First-principles data

With ωB97M-V//ωB97X-D3(BJ), we obtain for the gas-phase dissociative electron attachment e⁻ + SnCl2(OtBu) → SnCl(OtBu) + Cl⁻ (remark: not checked against measurements) a thermodynamic threshold (T = 0 K) of -1.73 eV.

With CCSD(T)//ωB97X-D3(BJ), we obtain for the gas-phase dissociative electron attachment e⁻ + SiMe3F → SiMe3 + F⁻ (remark: not checked against measurements) a thermodynamic threshold (T = 0 K) of 3.55 eV.

Calculations on the F-loss channel forming CF2CCl⁻ in DEA to gaseous C2F3Cl (parent molecule: chlorotrifluoroethylene) with B2GP-PLYP-D3(BJ)//ωB97X-D3(BJ) (remark: not checked against measurements) yield a thermodynamic threshold (T = 0 K) of 2.58 eV.

With r2SCAN-D4//ωB97X-D3(BJ), we obtain for the dissociation of an isolated RhBr4 molecule into RhBr3 and Br⁻ upon capture of a free electron (remark: not checked against measurements; a ground state's spin is unsure) a thermodynamic threshold (T = 0 K) of -1.20 eV.

With B2GP-PLYP-D3(BJ)//ωB97X-D3(BJ), we obtain for the gas-phase dissociative electron attachment e⁻ + C2HF → C2F + H⁻ (parent molecule: fluoroacetylene) (remark: not checked against measurements) a thermodynamic threshold (T = 0 K) of 5.24 eV.

With B2GP-PLYP-D3(BJ)//ωB97X-D3(BJ), we obtain for the dissociation of an isolated SiH(NH2)2 molecule into Si(NH2)2 and H⁻ upon capture of a free electron (remark: not checked against measurements) a thermodynamic threshold (T = 0 K) of 1.18 eV.

With PBE0-D3(BJ)//ωB97X-D3(BJ), we obtain for the O-loss channel forming SbBr3⁻ in DEA to gaseous SbOBr3 (remark: not checked against measurements) a thermodynamic threshold (T = 0 K) of 0.21 eV.

With ωB97M-V//ωB97X-D3(BJ), we obtain for the gas-phase dissociative electron attachment e⁻ + Co(OMe)2 → Co(OMe) + OCH3⁻ (remark: not checked against measurements; a ground state's spin is unsure; spin-contaminated) a thermodynamic threshold (T = 0 K) of 2.32 eV.

With PBE0-D3(BJ)//ωB97X-D3(BJ), we obtain for the gas-phase dissociative ionization e⁻ + V(NEtMe)3 → V(NEtMe)2 + NEtMe⁺ (rearranged) + 2 e⁻ (remark: not checked against measurements) a thermodynamic threshold (T = 0 K) of 8.28 eV.

Calculations on the H-loss channel forming Al(SH)⁻ in DEA to gaseous AlH(SH) with CCSD(T)//ωB97X-D3(BJ) (remark: not checked against measurements) yield a thermodynamic threshold (T = 0 K) of 1.44 eV.

With PBE0-D3(BJ)//ωB97X-D3(BJ), we obtain for the H-loss channel forming TiF⁻ in DEA to gaseous TiHF (remark: not checked against measurements) a thermodynamic threshold (T = 0 K) of 1.86 eV.

With B2GP-PLYP-D3(BJ)//ωB97X-D3(BJ), we obtain for Cl-atom loss on electron ionization of gaseous TaCl5(CO) (products: TaCl4(CO)⁺ + Cl + 2 e⁻) (remark: not checked against measurements) a thermodynamic threshold (T = 0 K) of 10.73 eV.

Calculations on the gas-phase electron-impact dissociative ionization Mo(C2H4) + e⁻ → Mo⁺ + C2H4 + 2e⁻ with B2GP-PLYP-D3(BJ)//ωB97X-D3(BJ) (remark: not checked against measurements) yield a thermodynamic threshold (T = 0 K) of 7.85 eV.

Calculations on the gas-phase ion-pair formation e⁻ + MoCl(NCMe)2 → MoCl(NCMe)⁻ + MeCN⁺ + e⁻ (NCMe: acetonitrile) with PBE0-D3(BJ)//ωB97X-D3(BJ) (remark: not checked against measurements) yield a thermodynamic threshold (T = 0 K) of 11.30 eV.

With PBE0-D3(BJ)//ωB97X-D3(BJ), we obtain for the gas-phase dissociative ionization e⁻ + VCl3(SMe) → VCl3 + SMe⁺ + 2 e⁻ (remark: not checked against measurements) a thermodynamic threshold (T = 0 K) of 11.35 eV.

Calculations on gas-phase dissociative attachment (e + AlH3(C2H4) → C2H4 + AlH3⁻) with ωB97M-V//ωB97X-D3(BJ) (remark: not checked against measurements) yield a thermodynamic threshold (T = 0 K) of 0.18 eV.

With B2GP-PLYP-D3(BJ)//ωB97X-D3(BJ), we obtain for the gas-phase dissociative electron attachment e⁻ + Mo(NtBu)2Cl2 → Mo(NtBu)2Cl⁻ + Cl (remark: not checked against measurements) a thermodynamic threshold (T = 0 K) of 2.89 eV.

With B2GP-PLYP-D3(BJ)//ωB97X-D3(BJ), we obtain for electron-impact ion-pair formation from gas-phase CF2 giving CF⁺ and F⁻ (remark: not checked against measurements) a thermodynamic threshold (T = 0 K) of 11.07 eV.

Calculations on the gas-phase dissociative ionization e⁻ + GaMe3(C2H4) → GaMe3⁺ + C2H4 + 2 e⁻ with CCSD(T)//ωB97X-D3(BJ) (remark: not checked against measurements) yield a thermodynamic threshold (T = 0 K) of 8.88 eV.

With CCSD(T)//ωB97X-D3(BJ), we obtain for the gas-phase EI fragmentation pathway SnCl2(CO) + e⁻ → SnCl(CO) + Cl⁺ + 2e⁻ (remark: not checked against measurements) a thermodynamic threshold (T = 0 K) of 16.82 eV.

With r2SCAN-D4//ωB97X-D3(BJ), we obtain for the gas-phase ion-pair formation e⁻ + HCOOMe → CH2OCHO⁺ + H⁻ + e⁻ (parent molecule: methyl formate) (remark: not checked against measurements) a thermodynamic threshold (T = 0 K) of 11.36 eV.

With ωB97M-V//ωB97X-D3(BJ), we obtain for the gas-phase ion-pair formation e⁻ + TeMe(NHMe) → TeMe⁻ + NHMe⁺ (rearranged) + e⁻ (remark: not checked against measurements) a thermodynamic threshold (T = 0 K) of 6.22 eV.

With PBE0-D3(BJ)//ωB97X-D3(BJ), we obtain for the gas-phase DEA channel GaBr3(thf) + e⁻ → GaBr2(thf)⁻ (weakly bound fragment complex) + Br (thf: tetrahydrofuran) (remark: not checked against measurements) a thermodynamic threshold (T = 0 K) of 1.20 eV.

With ωB97M-V//ωB97X-D3(BJ), we obtain for the GeCl3⁺ + O2CH + 2e⁻ channel in electron ionization of gas-phase GeCl3(O2CH) (remark: not checked against measurements) a thermodynamic threshold (T = 0 K) of 12.32 eV.